Within r2SCAN+rVV10, monoclinic InSb<sub>3</sub>S<sub>6</sub> [P2<sub>1</sub>/m] is found to have an electron DOS mass m<sub>de</sub> of 1.7 m0, a N<sub>c</sub> at 300 K of 5.3e+19 cm⁻³, a ΔE to next CB of 0.17 eV, a hole effective mass m<sub>h</sub>* of 1.2 m0, a m<sub>h</sub>* (DOS) of 2.5 m0 and a N<sub>v</sub> at 300 K of 1e+20 cm⁻³. Within r²SCAN, trigonal Pa(SO<sub>4</sub>)<sub>2</sub>I [P-3m1] is found to have an electron DOS mass m<sub>de</sub> of 7.6 m0, a N<sub>c</sub> at 300 K of 5.2e+20 cm⁻³, a ΔE to next CB of 0.05 eV, a hole effective mass m<sub>h</sub>* of 6.7 m0, a m<sub>h</sub>* (DOS) of 9.9 m0 and a N<sub>v</sub> at 300 K of 7.9e+20 cm⁻³. orthorhombic CsMoO<sub>2</sub>F<sub>3</sub> [Imma] was studied in r²SCAN, where its electron DOS mass m<sub>de</sub> equals 6.2 m0, its N<sub>c</sub> at 300 K equals 3.9e+20 cm⁻³, its ΔE to next CB equals 0.04 eV, its hole effective mass m<sub>h</sub>* equals 5.4 m0, its m<sub>h</sub>* (DOS) equals 8.7 m0 and its N<sub>v</sub> at 300 K equals 6.4e+20 cm⁻³. Within r2SCAN+rVV10, monoclinic C<sub>11</sub>H<sub>9</sub>AgCl<sub>4</sub>N<sub>2</sub>O<sub>2</sub> [P2<sub>1</sub>] is found to have an electron DOS mass m<sub>de</sub> of 19 m0, a N<sub>c</sub> at 300 K of 2e+21 cm⁻³, a ΔE to next CB of 0.00 eV, a hole effective mass m<sub>h</sub>* of 10 m0, a m<sub>h</sub>* (DOS) of 8.1 m0 and a N<sub>v</sub> at 300 K of 5.8e+20 cm⁻³. Within r2SCAN+rVV10, trigonal iridium(III) bromide [P-31m] is found to have an electron DOS mass m<sub>de</sub> of 3.5 m0, a N<sub>c</sub> at 300 K of 1.6e+20 cm⁻³, a ΔE to next CB of 0.00 eV, a hole effective mass m<sub>h</sub>* of 1.7 m0, a m<sub>h</sub>* (DOS) of 3.8 m0 and a N<sub>v</sub> at 300 K of 1.9e+20 cm⁻³. Within r2SCAN+rVV10, trigonal RbGaBiH [P3m1] is found to have an electron DOS mass m<sub>de</sub> of 0.037 m0, a N<sub>c</sub> at 300 K of 1.8e+17 cm⁻³, a ΔE to next CB of 3.07 eV, a hole effective mass m<sub>h</sub>* of 0.36 m0, a m<sub>h</sub>* (DOS) of 1.0 m0 and a N<sub>v</sub> at 300 K of 2.6e+19 cm⁻³. orthorhombic CsTl<sub>4</sub>Cl<sub>5</sub> [Immm] was studied in r2SCAN+rVV10, where its electron DOS mass m<sub>de</sub> equals 0.83 m0, its N<sub>c</sub> at 300 K equals 1.9e+19 cm⁻³, its ΔE to next CB equals 0.18 eV, its hole effective mass m<sub>h</sub>* equals 0.89 m0, its m<sub>h</sub>* (DOS) equals 1.5 m0 and its N<sub>v</sub> at 300 K equals 4.5e+19 cm⁻³. monoclinic K<sub>2</sub>Tl<sub>2</sub>MnO<sub>6</sub> [C2/m] was studied in r²SCAN, where its electron DOS mass m<sub>de</sub> equals 0.57 m0, its N<sub>c</sub> at 300 K equals 1.1e+19 cm⁻³, its energy separation to the next conduction band of the same spin equals 0.70 eV, its hole effective mass m<sub>h</sub>* equals 4.9 m0, its m<sub>h</sub>* (DOS) equals 5.5 m0 and its N<sub>v</sub> at 300 K equals 3.3e+20 cm⁻³. trigonal Ba<sub>2</sub>Cd<sub>2</sub>O<sub>2</sub>TeSe [P3m1] was studied in r2SCAN+rVV10, where its electron DOS mass m<sub>de</sub> equals 0.27 m0, its N<sub>c</sub> at 300 K equals 3.4e+18 cm⁻³, its ΔE to next CB equals 1.21 eV, its hole effective mass m<sub>h</sub>* equals 0.76 m0, its m<sub>h</sub>* (DOS) equals 2.2 m0 and its N<sub>v</sub> at 300 K equals 7.9e+19 cm⁻³. Within r²SCAN, monoclinic Rb<sub>3</sub>CoRh<sub>2</sub>Se<sub>6</sub> [C2/m] is found to have an electron DOS mass m<sub>de</sub> of 1.4 m0, a N<sub>c</sub> at 300 K of 4e+19 cm⁻³, a ΔE to next CB of 0.22 eV, a hole effective mass m<sub>h</sub>* of 1.5 m0, a m<sub>h</sub>* (DOS) of 6.1 m0 and a N<sub>v</sub> at 300 K of 3.8e+20 cm⁻³. triclinic Li<sub>4</sub>MnTiW<sub>2</sub>O<sub>12</sub> [P1] was studied in r2SCAN+U, where its electron DOS mass m<sub>de</sub> equals 2.0 m0, its N<sub>c</sub> at 300 K equals 7.3e+19 cm⁻³, its energy separation to the next conduction band of the same spin equals 0.05 eV, its hole effective mass m<sub>h</sub>* equals 9.3 m0, its m<sub>h</sub>* (DOS) equals 11 m0 and its N<sub>v</sub> at 300 K equals 9.7e+20 cm⁻³. Ca4P2Se [Fd-3m] was studied in r2SCAN+rVV10, where its electron DOS mass m<sub>de</sub> equals 0.49 m0, its N<sub>c</sub> at 300 K equals 8.6e+18 cm⁻³, its ΔE to next CB equals 0.93 eV, its hole effective mass m<sub>h</sub>* equals 2.4 m0, its m<sub>h</sub>* (DOS) equals 19 m0 and its N<sub>v</sub> at 300 K equals 2.1e+21 cm⁻³. Within r2SCAN+rVV10, orthorhombic Ba<sub>3</sub>Sb<sub>4</sub> [Fdd2] is found to have an electron DOS mass m<sub>de</sub> of 0.49 m0, a N<sub>c</sub> at 300 K of 8.6e+18 cm⁻³, a ΔE to next CB of 0.04 eV, a hole effective mass m<sub>h</sub>* of 1.5 m0, a m<sub>h</sub>* (DOS) of 3.3 m0 and a N<sub>v</sub> at 300 K of 1.5e+20 cm⁻³. Within r2SCAN+U+rVV10, triclinic KFe<sub>2</sub>Cl<sub>6</sub> [P-1] is found to have an electron DOS mass m<sub>de</sub> of 25 m0, a N<sub>c</sub> at 300 K of 3e+21 cm⁻³, an energy separation to the next conduction band of the same spin of 0.00 eV, a m<sub>h</sub>* (DOS) of 14 m0, a N<sub>v</sub> at 300 K of 1.3e+21 cm⁻³ and an energy offset ΔE to the next same-spin valence band of 0.10 eV. γ-barium pentafluoroaluminate was studied in r²SCAN, where its electron DOS mass m<sub>de</sub> equals 0.51 m0, its N<sub>c</sub> at 300 K equals 9.2e+18 cm⁻³, its ΔE to next CB equals 0.80 eV, its hole effective mass m<sub>h</sub>* equals 14 m0, its m<sub>h</sub>* (DOS) equals 13 m0 and its N<sub>v</sub> at 300 K equals 1.2e+21 cm⁻³. Within r2SCAN+rVV10, orthorhombic Ba<sub>2</sub>GaTiTe<sub>5</sub> [Cmc2<sub>1</sub>] is found to have an electron DOS mass m<sub>de</sub> of 0.50 m0, a N<sub>c</sub> at 300 K of 9e+18 cm⁻³, an energy separation to the next conduction band of the same spin of 0.02 eV, a hole effective mass m<sub>h</sub>* of 3.6 m0, a m<sub>h</sub>* (DOS) of 7.7 m0 and a N<sub>v</sub> at 300 K of 5.3e+20 cm⁻³.